Computed values

Formula & Space group & Theory & Formation energy of a 5 nm particle, from slabs that a learned potential relaxed and DFT didn't [eV per atom] \\
\hline
NdAlTeO$_{6}$ & P312 & PBEsol, with faces that a learned potential relaxed and DFT didn't & -2.238 \\
orthorhombic barium fluoride & Pnma & r2SCAN, with faces that a learned potential relaxed and DFT didn't & -4.081 \\